First-principles data

Nd-doped polar orthorhombic HfO2 (Pca2₁) with Nd on 6.25% of cation sites and charge-compensating vacancies on 1.56% of O sites, (111) film, 0% biaxial strain, Hf30Nd2O63 SQS cell, homogeneous polarization switching with polar and spacer layers interchanged by HSE06 on r²SCAN+rVV10 geometries (remark: 4f levels left out) -> calculated Eg (at the transition state) 5.30 eV
Mg-doped polar orthorhombic Hf0.5Zr0.5O2 (Pca2₁) with Mg on 3.12% of cation sites and charge-compensating vacancies on 1.56% of O sites, (001)-oriented film at +3% epitaxial strain, biaxial, one Zr16Hf15MgO63 special quasirandom structure, uniform switching through the Pbcm phase, oxygen ions passing through the cation planes by HSE06 on r²SCAN+rVV10 geometries -> calculated Eg (at the transition state) 4.64 eV
cation-deficient rocksalt ZnO with 8.33% Ga and 4.17% compensating vacancies on the cation sublattice, zero pressure, one Zn42Ga4O48 SQS by HSE06 on r²SCAN+rVV10 geometries (remark: this method missed its lab check) -> calculated Eg (counting any defect levels) 2.89 eV
zinc blende GaN with Li on 2.08% of the cation sites and Hf on 4.17% of the cation sites, stress-free, one quasi-random Ga45Hf2LiN48 cell by DFT-r2SCAN (remark: the same calculation in HSE06 missed its lab check) -> calculated Eg (counting any defect levels) 1.76 eV
a bilayer of GaSe-type GaInS2 (S-Ga-In-S from the bottom) on SnSe2 in AbC AccA stacking, sites lettered from the bottom, anions in capitals, strained to a common lattice by rev-vdW-DF2 (remark: not checked against measurements) -> calculated Eg 0.64 eV
SnSSe stacked AbC AcB on a ZrSe2 layer, its Se side down and S side up (Se-Sn-S), site order bottom to top, uppercase = anion, coherently strained layers by rev-vdW-DF2 with spin-orbit coupling (remark: not checked against measurements) -> calculated Eg 0.19 eV
tetragonal (P42/nmc) ZrO2 with Ba on 6.25% of the cation sites and compensating vacancies on 3.12% of the O sites, clamped to the polar phase's (111) plane at -2% biaxial strain, in its own lowest orientation, one quasi-random Zr30Ba2O62 cell by HSE06 on r²SCAN+rVV10 geometries (remark: not checked against measurements; the tetragonal cell is distorted, and is tetragonal only on average) -> calculated Eg (counting any defect levels) 5.32 eV
antipolar Pbca-Hf0.5Zr0.5O2 with 18.8% of the host cations replaced by chromium and 4.69% of the oxygen sites left vacant to compensate, zero pressure, one Hf13Zr13Cr6O61 SQS by HSE06 on r²SCAN+rVV10 geometries (remark: not checked against measurements) -> calculated Eg (counting any defect levels) 3.28 eV
Ba-doped polar orthorhombic Hf0.5Zr0.5O2 (Pca2₁) with Ba on 3.12% of cation sites and charge-compensating vacancies on 1.56% of O sites, biaxially strained (0%) (111) film, single Zr16Hf15BaO63 SQS, coherent polarization reversal through the tetragonal structure by HSE06 on r²SCAN+rVV10 geometries -> calculated Eg (at the transition state) 5.34 eV
antipolar Pbca-HfO2 with 12.5% of the host cations replaced by chromium and 3.12% of the oxygen sites left vacant to compensate, zero pressure, one Hf28Cr4O62 SQS by DFT-r2SCAN (remark: not checked against measurements) -> calculated Eg (counting any defect levels) 2.44 eV
ZrO2:(La,Ta) in the polar Pca2₁ phase, on 6.25% and 6.25% of cation sites respectively, epitaxial constraint: polar phase (001), biaxial strain -2%, orientation of lowest energy for this phase, 1 SQS, Zr28La2Ta2O64 by r²SCAN+rVV10 (remark: not checked against measurements) -> calculated Eg (counting any defect levels) 4.08 eV
antipolar orthorhombic (Pbca) Hf0.25Zr0.75O2 with Y on 6.25% of the cation sites and compensating vacancies on 1.56% of the O sites, stress-free, one quasi-random Zr23Hf7Y2O63 cell by DFT-PBEsol (remark: not checked against measurements) -> calculated Eg (counting any defect levels) 3.51 eV